Simulation summary

| Compound | Case | Method | Hirshfeld charge on the Sc in the first product [e] | O-H distance (new bond in the second product) [Å] | O-H Mayer bond order (new bond in the second product) | Hirshfeld charge on the O in the second product [e] |
|---|---|---|---|---|---|---|
| gas-phase abstraction Sc(Me-amd)3 + OH → Sc(CH3NC(CH3)NCH2)(Me-amd)2 + H2O | Me-amd: N,N'-dimethylacetamidinate | ωB97X-D3(BJ) | 0.52 | 0.96 | 1.00 | -0.33 |